First-principles data

HSE06 on r2SCAN geometries gives Zn2SnO4 (P4122) with Al on 12.5% of the Zn sites (3.1×10²¹ cm⁻³) (periodic array of neutral dopants, site beside 6 O, at the undoped r2SCAN lattice, no spin-orbit coupling) (remark: not checked against measurements) a Fermi velocity relative to that of the undoped band, corrected for supercell zone folding of 0.99, a band-unfolding weight on the Fermi surface of 96 %, a relative Al weight in the band's Fermi-surface states of 0.9 % and a percentage contribution of the replaced atom to the undoped band at the Fermi level of 1.8 %.
TASK on r2SCAN geometries predicts that the P6₃mc phase of InN with 2.78% of its nitrogen atoms replaced by selenium (8.9×10²⁰ cm⁻³) (without spin-orbit coupling, periodic arrangement of neutral dopant atoms, undoped bulk r2SCAN cell dimensions) (remark: not checked against measurements) has a Fermi velocity relative to that of the undoped band, corrected for supercell zone folding of 1, a band-unfolding weight on the Fermi surface of 97 %, a relative Se weight in the band's Fermi-surface states of 1.0 % and a percentage contribution of the replaced atom to the undoped band at the Fermi level of 1.7 %.
HSE06 on r2SCAN geometries predicts that BP (F-43m) with Ge on 1.56% of the B sites (6.7×10²⁰ cm⁻³) (periodic array of neutral dopants, at the undoped r2SCAN lattice, no spin-orbit coupling) (remark: not checked against measurements) has a Fermi velocity relative to that of the undoped band, corrected for supercell zone folding of 1.01, a band-unfolding weight on the Fermi surface of 87 %, a relative Ge weight in the band's Fermi-surface states of 4.4 % and a percentage contribution of the replaced atom to the undoped band at the Fermi level of 0.6 %.
TASK on r2SCAN geometries gives Pb-doped Si3Ge (P-4m2, 1.04% of Si sites substituted, 3.8×10²⁰ cm⁻³) (ordered alloy, charge-neutral dopants repeated periodically, Si_2Ge_2-coordinated site, cell at the pristine-host r2SCAN lattice, site symmetry mm2 (C2v), spin-orbit omitted) (remark: not checked against measurements; another form is close in energy, and other methods may prefer it) a folding-corrected conduction band slope dE/dk relative to the undoped band's, at the energy one electron per dopant would fill up to of 0.99, a spectral weight of the unfolded conduction band at the hypothetical EF for n = N_dopant of 98 %, a Pb character of the conduction band at the Fermi level corresponding to one electron per dopant of 0.7 % and a conduction-band character from the original atom on the dopant site before substitution, at the one-electron-per-dopant Fermi level of 0.7 %.
TASK on r2SCAN geometries predicts that Si3Ge (space group P-4m2) with 12.5% of the Ge atoms replaced by Tl (1.5×10²¹ cm⁻³) (ordered alloy phase, periodic dopants in the neutral charge state, undoped r2SCAN lattice vectors, spin-orbit effects omitted) (remark: not checked against measurements; the mass is rough, as the band is strongly mixed) has a Fermi velocity relative to that of the undoped band, corrected for supercell zone folding of 0.99.
LAK on r2SCAN geometries gives InSb (F-43m) with Zn on 3.12% of the In sites (4.5×10²⁰ cm⁻³) (periodic array of neutral dopants, at the undoped r2SCAN+rVV10 lattice, no spin-orbit coupling) (remark: not checked against measurements) a Fermi velocity relative to that of the undoped band, corrected for supercell zone folding of 0.99, a band-unfolding weight on the Fermi surface of 99 %, a relative Zn weight in the band's Fermi-surface states of 1.0 % and a percentage contribution of the replaced atom to the undoped band at the Fermi level of 0.7 %.
LAK on r2SCAN+rVV10 geometries gives γ-InSe (R3m) doped with Zn on 2% of the In sites (3.4×10²⁰ cm⁻³) (bulk layered, fixed cell of the undoped crystal (r2SCAN+rVV10), periodic neutral dopants, lower-half site (along z) with 3 Se and 1 In nearest neighbors, 3m site, SOC excluded) (remark: not checked against measurements; another form is close in energy, and other methods may prefer it) a Fermi velocity relative to that of the undoped band, corrected for supercell zone folding of 0.97, a band-unfolding weight on the Fermi surface of 81 %, a relative Zn weight in the band's Fermi-surface states of 3.0 % and a percentage contribution of the replaced atom to the undoped band at the Fermi level of 0.6 %.
TASK on r2SCAN geometries predicts that CdTe (F-43m) with Cu replacing 3.12% of the Cd atoms (4.5×10²⁰ cm⁻³) (neutral dopant repeated periodically, cell clamped at the dopant-free r2SCAN+rVV10 lattice, SO coupling ignored) (remark: not checked against measurements; the mass is rough, as the band is strongly mixed) has a Fermi velocity relative to that of the undoped band, corrected for supercell zone folding of 0.87.